DFT results

C14H8S2 [P21/c] | HSE06+D3(BJ) | E_f: 0.02 eV/atom
Ag2UO4 [I4/mmm] | DFT-HSE06 | E_f: -1.87 eV/atom
ScSiTe3 [P-31m] | r²SCAN+D3(BJ)+SOC | E_f: -0.81 eV/atom
Au3AgIn3Sb2 [I-4m2] | DFT-PBEsol | E_f: -0.10 eV/atom